DFT results

1. tetragonal Fr4Na3LiTe4 (francium sodium lithium telluride) (I-42m): r2SCANh (remark: doubtful: it includes the strain energy of another functional's geometry) energy of mixing from FrNaTe and FrLiTe in the P4/nmm structure 6.943 meV/atom